With transition-state theory on rev-vdW-DF2//r²SCAN+rVV10 (no better than guessing on published processes), we obtain for the initial uptake of bis(cyclopentadienyl)dimethylhafnium with no inhibitor on amorphous Si3N4 with 4.3 NH2 and 4.3 NH per nm² versus amorphous SiO2 with 4.1 OH per nm² (precursor at 10 Pa) (remark: this method missed its lab check on sticking probabilities; first steps on ideal surfaces, not a film's selectivity; one patch of a glass that a learned potential made; the slab has a lower form; this approach missed its lab check on selectivity) a lg of the rate of uptake on Si3N4 divided by the rate of uptake on SiO2, T = 150 °C of -9.5, a lg of the rate of uptake on Si3N4 divided by the rate of uptake on SiO2, T = 250 °C of -9.0 and a lg of the rate of uptake on Si3N4 divided by the rate of uptake on SiO2, T = 350 °C of -8.3.